{"compound": "SbNbO4", "space_group": "Cmmm", "method": "DFT (PBEsol)", "longest Nb bond length in the first coordination shell [angstrom]": 2.043}
{"compound": "tantalum niobium tungsten sulfide (TaNbW2S8)", "space_group": "Pmm2", "system": "under biaxial strain of +3% in the (010) plane", "method": "PBE+D3(BJ)", "longest Nb bond length in the first coordination shell [angstrom]": 2.496, "ε⊥ (normal to the (010) plane) [%]": -0.701}
{"compound": "TiNb3O8", "space_group": "Immm", "system": "at 8 GPa", "method": "r2SCAN meta-GGA", "longest Nb bond length in the first coordination shell [angstrom]": 2.148, "ΔV/V0 [%]": -2.984}
{"compound": "titanium niobium vanadium oxide (Ti2NbVO8)", "space_group": "Cmm2", "method": "DFT (PBEsol)", "longest Nb bond length in the first coordination shell [angstrom]": 1.996}
{"compound": "HfZrNb2O8", "space_group": "Pm", "system": "-1.5% uniaxial strain along [001]", "method": "DFT (PBEsol)", "longest Nb bond length in the first coordination shell [angstrom]": 2.191, "average transverse strain [%]": 0.524}
{"compound": "Nb2O5", "space_group": "Pbam", "system": "+1.5% biaxial strain in the (010) plane", "method": "DFT (PBE)", "longest Nb bond length in the first coordination shell [angstrom]": 2.101}
{"compound": "Sc-Nb compound ScNb3", "space_group": "P2/m", "system": "-3% [100] uniaxial strain", "method": "DFT (PBEsol)", "longest Nb bond length in the first coordination shell [angstrom]": 3.521, "average transverse strain [%]": 1.165}
{"compound": "zirconium titanium niobium nitride (ZrTiNb4N6)", "space_group": "C2", "system": "under biaxial strain of +0.8% in the (001) plane", "method": "r2SCAN meta-GGA", "longest Nb bond length in the first coordination shell [angstrom]": 2.312, "ε⊥ (normal to the (001) plane) [%]": -0.793}
{"compound": "TaNb3As2Bi2", "space_group": "Pmm2", "method": "DFT (PBEsol)", "longest Nb bond length in the first coordination shell [angstrom]": 2.848}
{"compound": "vanadium niobium oxide (VNbO4)", "space_group": "Cmmm", "method": "DFT (PBEsol)", "longest Nb bond length in the first coordination shell [angstrom]": 1.999}
{"compound": "HfZr2Nb2N5", "space_group": "Immm", "system": "+2% biaxial strain in the (001) plane", "method": "DFT (PBEsol)", "longest Nb bond length in the first coordination shell [angstrom]": 2.284, "ε⊥ (normal to the (001) plane) [%]": -1.589}
{"compound": "tantalum niobium nitride (TaNbN2)", "space_group": "Imm2", "system": "under biaxial strain of +3% in the (001) plane", "method": "DFT (PBEsol)", "longest Nb bond length in the first coordination shell [angstrom]": 2.270, "ε⊥ (normal to the (001) plane) [%]": -1.327}
{"compound": "Nb3V2CN4", "space_group": "Amm2", "system": "under biaxial strain of +3% in the (010) plane", "method": "r2SCAN meta-GGA", "longest Nb bond length in the first coordination shell [angstrom]": 2.278, "ε⊥ (normal to the (010) plane) [%]": -1.586}
{"compound": "TiNb2N3", "space_group": "Immm", "method": "DFT (PBE)", "longest Nb bond length in the first coordination shell [angstrom]": 2.227}
{"compound": "niobium titanium oxide (NbTi3O8)", "space_group": "C2/m", "system": "under biaxial strain of -2.4% in the (001) plane", "method": "DFT (PBE)", "longest Nb bond length in the first coordination shell [angstrom]": 2.019, "ε⊥ (normal to the (001) plane) [%]": 2.842}
{"compound": "hafnium titanium niobium silicide (HfTiNb2Si4)", "space_group": "Pm", "system": "under biaxial strain of -1.5% in the (100) plane", "method": "r2SCAN meta-GGA", "longest Nb bond length in the first coordination shell [angstrom]": 2.804, "ε⊥ (normal to the (100) plane) [%]": 0.928}
{"compound": "NbMoV2O8", "space_group": "Pmmm", "system": "-0.8% biaxial strain in the (001) plane", "method": "DFT (PBE)", "longest Nb bond length in the first coordination shell [angstrom]": 1.988, "ε⊥ (normal to the (001) plane) [%]": 0.331}
{"compound": "NbWS3Te", "space_group": "Pm", "system": "under biaxial strain of -1% in the (001) plane", "method": "PBE+D3(BJ)", "longest Nb bond length in the first coordination shell [angstrom]": 2.477, "ε⊥ (normal to the (001) plane) [%]": 0.392}
{"compound": "NbWGe2Si2", "space_group": "Cm", "system": "under biaxial strain of -2% in the (001) plane", "method": "DFT (PBEsol)", "longest Nb bond length in the first coordination shell [angstrom]": 2.718, "ε⊥ (normal to the (001) plane) [%]": 1.419}
{"compound": "hafnium zirconium niobium oxide (Hf2ZrNbO8)", "space_group": "Pmm2", "system": "+1.5% [100] uniaxial strain", "method": "DFT (PBE)", "longest Nb bond length in the first coordination shell [angstrom]": 2.064, "average transverse strain [%]": -0.478}
{"compound": "Ti2ZrNbGe2Si6", "space_group": "C222", "system": "under biaxial strain of +0.8% in the (010) plane", "method": "DFT (PBEsol)", "longest Nb bond length in the first coordination shell [angstrom]": 2.813, "ε⊥ (normal to the (010) plane) [%]": -0.300}
{"compound": "Nb4AsP3", "space_group": "C2", "system": "+0.5% biaxial strain in the (001) plane", "method": "DFT (PBE)", "longest Nb bond length in the first coordination shell [angstrom]": 2.605, "ε⊥ (normal to the (001) plane) [%]": -0.207}
{"compound": "tantalum niobium tungsten oxide (TaNbW2O8)", "space_group": "Pm", "system": "+1% [001] uniaxial strain", "method": "r2SCAN meta-GGA", "longest Nb bond length in the first coordination shell [angstrom]": 2.076, "average transverse strain [%]": -0.407}
{"compound": "tantalum niobium oxide (TaNbO4)", "space_group": "Pmmm", "system": "+1% [010] uniaxial strain", "method": "r2SCAN meta-GGA", "longest Nb bond length in the first coordination shell [angstrom]": 2.095, "average transverse strain [%]": -0.210}